crystal	symmetry	functional	mean absorption cross section per unit volume of a small sphere in water at wavelengths from 700 to 1350 nm [μm² per μm³]	mean absorption cross section per unit volume of a small sphere in water at wavelengths from 400 to 700 nm [μm² per μm³]
Lu2NiSn6	Cmmm	r2SCAN+rVV10	4.0	12.6